{"compound": "Zr6Pt2C", "space_group": "P21/c", "method": "DFT-r2SCAN", "number of electrons in occupied 4d states per Zr atom": 2.9, "occupied Zr 4d band center relative to the Fermi level [eV]": -2.13, "number of electrons in occupied 5d states per Pt atom": 8.8, "occupied Pt 5d band center relative to the Fermi level [eV]": -4.31, "number of electrons in occupied 2p states per C atom": 3.3, "occupied C 2p band center relative to the Fermi level [eV]": -3.33}
{"compound": "AcLi2RbI6", "space_group": "R-3, No. 148", "method": "r2SCAN+rVV10", "average atomic basin volume of rubidium from Bader analysis [Å^3]": 29.9, "average atomic basin volume of lithium from Bader analysis [Å^3]": 4.4, "average atomic basin volume of actinium from Bader analysis [Å^3]": 26.7, "average atomic basin volume of iodine from Bader analysis [Å^3]": 54.4}
{"compound": "UY2CeO8", "space_group": "Pmmm, No. 47", "method": "DFT-r2SCAN", "average electron effective mass [m_0]": 3.60}
{"compound": "Sc6Ge2SbS3", "space_group": "C2/m, No. 12", "method": "DFT-r2SCAN", "intensity reflection coefficient at 450 nm [%]": 39, "intensity reflection coefficient at 550 nm [%]": 43, "intensity reflection coefficient at 633 nm [%]": 43, "intensity reflection coefficient at 650 nm [%]": 42}
{"compound": "PbFCl-type PrOCl", "space_group": "P4/nmm, No. 129", "method": "DFT-r2SCAN", "effective hole mass parallel to the ab plane [m_0]": 2.0, "effective mass of holes in the c direction [m_0]": 8.5}
{"compound": "Cu2Pt3", "space_group": "R-3m, No. 166", "method": "DFT-r2SCAN", "enthalpy of formation [eV per atom]": -0.1}
{"compound": "Nd2La2O4Se3", "space_group": "Amm2, No. 38", "method": "DFT-HSE06", "remark": "4f levels left out", "calculated min. direct gap [eV]": 2.24}
{"compound": "Sn4GaIn5", "space_group": "P4/mmm, No. 123", "method": "DFT-r2SCAN", "Drude plasma frequency [eV]": 9.53, "vF,rms [×10⁵ m/s]": 13.6, "figure of merit ρ0λ [×10⁻¹⁶ Ω m²]": 7.66, "min. plasma freq. [eV]": 9.17, "plasma frequency along the direction where it is highest [eV]": 10.19, "ρλ along the most favorable axis [×10⁻¹⁶ Ω m²]": 6.85}
{"compound": "PdRhNi6", "space_group": "P4/mmm, No. 123", "method": "DFT-r2SCAN", "imaginary dielectric function ε2 (interband only) at 0.5 eV": 88, "imaginary dielectric function ε2 (interband only) at 0.75 eV": 41, "imaginary dielectric function ε2 (interband only) at 1 eV": 39, "imaginary dielectric function ε2 (interband only) at 1.25 eV": 37, "imaginary dielectric function ε2 (interband only) at 1.5 eV": 32, "imaginary dielectric function ε2 (interband only) at 2 eV": 25}
{"compound": "SrGeSe2", "space_group": "Pmn21", "method": "r2SCAN+rVV10", "calculated bandgap [eV]": 1.3}
{"compound": "V2NbSb", "space_group": "Ama2, No. 40", "method": "DFT-r2SCAN", "shear modulus G [GPa]": 83.8, "Young's modulus (Y) [GPa]": 215, "Poisson coefficient": 0.28, "ρ_calc [g/cc]": 8.17, "bulk modulus [GPa]": 166, "universal anisotropy": 0.37}
{"compound": "In3Ni8Sc", "space_group": "P3m1, No. 156", "method": "DFT-r2SCAN", "volume per atom [A^3/atom]": 13}
{"compound": "Cu3Na2CsP2", "space_group": "R-3m, No. 166", "method": "r2SCAN shifted to the HSE06 gap", "zero-frequency electronic refractive index": 2.93, "high-frequency relative permittivity": 8.57, "refractive index at 589 nm": 4.21, "Δn(λ → ∞)": 0.441, "Δn at 589 nm": 1.654, "direct absorption edge (α = 1 μm⁻¹) [eV]": 1.14}
{"compound": "AlNi15Ti4", "space_group": "P4/mmm, No. 123", "method": "DFT-r2SCAN", "Drude plasma frequency [eV]": 2.05, "vF,rms [×10⁵ m/s]": 2.50, "figure of merit ρ0λ [×10⁻¹⁶ Ω m²]": 40.3, "min. plasma freq. [eV]": 1.44, "plasma frequency along the direction where it is highest [eV]": 2.30, "ρλ along the most favorable axis [×10⁻¹⁶ Ω m²]": 32.7}
{"compound": "CeNaP2Se6", "space_group": "P2_1/c, No. 14", "method": "r2SCAN+rVV10", "closest P–Se contact distance [Å]": 2.16, "closest Ce–Se contact distance [Å]": 3.05, "closest Na–Se contact distance [Å]": 3.07}
{"compound": "Au2MgSrGe2", "space_group": "P-3m1, No. 164", "method": "DFT-r2SCAN", "closest Au–Ge contact distance [Å]": 2.58, "closest Mg–Au contact distance [Å]": 2.90, "closest Sr–Ge contact distance [Å]": 3.30}
{"compound": "Ca3PdGa3Si2", "space_group": "P-62m", "method": "DFT-r2SCAN", "CIELAB lightness L*": 80, "a* value": -4, "color parameter b*": 3, "chroma in the CIE L*a*b* colour space": 5}
{"compound": "Na2TcF6", "space_group": "P-3m1", "method": "DFT-HSE06", "calculated bandgap [eV]": 4.4}
{"compound": "Sb2Te2Se", "space_group": "R3m, No. 160", "method": "r2SCAN+rVV10", "average electron effective mass [m_0]": 0.16}
{"compound": "GaPtRuMg", "space_group": "Pmmm, No. 47", "method": "DFT-r2SCAN", "C_abs/V of a small sphere in water (400–700 nm) [μm²/μm³]": 15, "C_abs/V of a small sphere in water (700–1350 nm) [μm²/μm³]": 6.7}
{"compound": "EuOs4B4", "space_group": "P42/n", "method": "DFT-r2SCAN", "single-crystal elastic constant C11 [GPa]": 353, "single-crystal elastic constant C12 [GPa]": 204, "single-crystal elastic constant C13 [GPa]": 192, "single-crystal elastic constant C33 [GPa]": 475, "single-crystal elastic constant C44 [GPa]": 126, "single-crystal elastic constant C66 [GPa]": 127}
{"compound": "GaZnAu3Cu", "space_group": "P2_1/m, No. 11", "method": "DFT-r2SCAN", "first-neighbor distance r(Cu–Cu) [Å]": 2.57, "closest Au–Ga contact distance [Å]": 2.63, "closest Au–Zn contact distance [Å]": 2.65}
{"compound": "Ce3LaRb4Te8", "space_group": "R-3m, No. 166", "method": "r2SCAN+rVV10", "magnetic polarization J [T]": 0.018}
{"compound": "CuZnAl", "space_group": "P21/m", "method": "DFT-r2SCAN", "density of electronic states at εF [per eV per atom]": 0.13}
{"compound": "Np3ScRb4S8", "space_group": "R-3m, No. 166", "method": "r2SCAN+rVV10 shifted to the HSE06 gap", "no(589 nm)": 3.11, "refractive index nc at 589 nm": 2.26}
{"compound": "C8H11ClCoN3O5P", "space_group": "C2/m", "method": "r2SCAN+rVV10", "ρ_calc [g/cc]": 1.88}
{"compound": "Ba2HTeO6", "space_group": "P1, No. 1", "method": "DFT-r2SCAN", "volume per atom [A^3/atom]": 15}
{"compound": "ZnSrOS", "space_group": "Pca2_1, No. 29", "method": "DFT-r2SCAN", "electron effective mass along b [m_0]": 0.26, "c-axis electron effective mass [m_0]": 0.37, "electron effective mass along a [m_0]": 0.39}
{"compound": "Ni2La6N", "space_group": "P2_1/c, No. 14", "method": "DFT-r2SCAN", "unsigned quadrupole coupling constant (QCC) of N [MHz]": 0.371, "highest N NQR frequency [MHz]": 0.323}
{"compound": "Pd2YLaAs2", "space_group": "P-3m1, No. 164", "method": "DFT-r2SCAN", "mean imaginary part of the interband dielectric function from 800 to 2500 nm": 7.8}
{"compound": "Ir4SrGe6", "space_group": "I-42m, No. 121", "method": "DFT-r2SCAN", "imaginary dielectric function ε2 (interband only) at 0.5 eV": 27, "imaginary dielectric function ε2 (interband only) at 0.75 eV": 9.0, "imaginary dielectric function ε2 (interband only) at 1 eV": 6.2, "imaginary dielectric function ε2 (interband only) at 1.25 eV": 8.0, "imaginary dielectric function ε2 (interband only) at 1.5 eV": 5.6, "imaginary dielectric function ε2 (interband only) at 2 eV": 12}
{"compound": "Al6Ga3Zn2", "space_group": "R-3m, No. 166", "method": "DFT-r2SCAN", "mean imaginary part of the interband dielectric function from 800 to 2500 nm": 84}